Simulation summary

harmonic transition-state theory on rev-vdW-DF2 gives CH2CHCCH* dissociation to CH2CHCC* + H* at the (110) surface of molybdenum (remark: this method missed its lab check on barriers) a log₁₀ of the forward rate constant kf (s⁻¹) at 200 °C of 2.8, a log₁₀ of the forward rate constant kf (s⁻¹) at 300 °C of 4.7, a log₁₀ of the forward rate constant kf (s⁻¹) at 400 °C of 6.0, a log10 of the site-normalized backward rate constant in s⁻¹ at unit coverages, 300 °C of 3.7 and a common logarithm of the reaction probability per molecule striking the surface from the gas at 300 °C of 0.0.
harmonic transition-state theory on r2SCAN+rVV10//rev-vdW-DF2 predicts that the surface step RuF5* + H* → RuF4* + HF* on the (0001) face of ruthenium (remark: the same calculation in rev-vdW-DF2 missed its lab check on barriers; probably too high; only an estimate, as no saddle converged) has a log10 of the site-normalized forward rate constant in s⁻¹ at unit coverages, 200 °C of -1.7, a log10 of the site-normalized forward rate constant in s⁻¹ at unit coverages, 300 °C of 1.0, a log10 of the site-normalized forward rate constant in s⁻¹ at unit coverages, 400 °C of 2.9 and a log10 of the site-normalized backward rate constant in s⁻¹ at unit coverages, 300 °C of 4.2.